{"formula": "OH-terminated amorphous SiO₂ (4.1 OH nm⁻²)", "case": "reaction O-H* + Ru(cymene)(chd) → O-Ru(chd)(cymene·H)* (Ru(cymene)(chd) = (1,3-cyclohexadiene)(p-cymene)ruthenium) at a full inhibitor layer of (dimethylamino)trimethylsilane (bound by SiMe3(NMe2) + H* → SiC3H9* + C2H7N; 2.8 per nm²), less one molecule per cell,, 1.45 nm² cell, gas at 10 Pa", "xc": "transition-state theory on rev-vdW-DF2//r2SCAN+rVV10", "remark": "not checked against measurements; one patch of a glass that a learned potential made; the slab has a lower form; with estimated vibrations", "decadic logarithm of the rate coefficient in s⁻¹ for reaction out of the adsorbed state at 250 °C": -9.4}
{"formula": "OH-terminated amorphous HfO₂ (6.7 OH nm⁻²)", "case": "reaction O-H* + HfCp2Cl2 → O-Hf(C5H5)Cl2* + CpH (HfCp2Cl2 = dichlorobis(cyclopentadienyl)hafnium) at a full inhibitor layer of butanethiol (bound by BuSH + OH* → C4H9S* + H2O; 3.3 per nm²), less one molecule per cell,, 1.19 nm² cell, gas at 10 Pa", "xc": "transition-state theory on optB88-vdW//r2SCAN+rVV10", "remark": "not checked against measurements; from a constrained structure, not a true saddle; one patch of a glass that a learned potential made; with estimated vibrations", "decadic logarithm of the rate coefficient in s⁻¹ for reaction out of the adsorbed state at 250 °C": 0.0}
{"formula": "amorphous Si₃N₄ with 4.3×10¹⁴ cm⁻² NH₂ and 4.3×10¹⁴ cm⁻² NH", "case": "reaction N-H* + MoO2Br2 → N-MoOBr2(OH)*, 1.16 nm² cell, gas at 10 Pa", "xc": "transition-state theory on HSE06-D3(BJ)//r2SCAN+rVV10", "remark": "r2SCAN+rVV10 missed its lab check on sticking probabilities; a lower path may exist; its edge-sharing tetrahedra may be unusually reactive; one patch of a glass that a learned potential made; the slab has a lower form; with estimated vibrations", "decadic logarithm of the rate coefficient in s⁻¹ for reaction out of the adsorbed state at 250 °C": 5.5}
{"formula": "OH-terminated amorphous Al₂O₃ (7.2 OH nm⁻²)", "case": "reaction O-H* + Mo(NtBu)2(NMe2)2 → O-Mo(NtBu)2(NMe2)* + HNMe2 (Mo(NtBu)2(NMe2)2 = bis(tert-butylimido)bis(dimethylamido)molybdenum) at a full inhibitor layer of ethanol (bound by EtOH + OH* → C2H5O* + H2O; 5.4 per nm²), 1.11 nm² cell, gas at 10 Pa", "xc": "transition-state theory on ωB97M-V//r2SCAN+rVV10", "remark": "not checked against measurements; a surface atom is drawn up, over an unknown barrier; an unconfirmed saddle; crowded by its periodic images; one patch of a glass that a learned potential made; the slab has a lower form; with estimated vibrations", "decadic logarithm of the rate coefficient in s⁻¹ for reaction out of the adsorbed state at 250 °C": -15.2}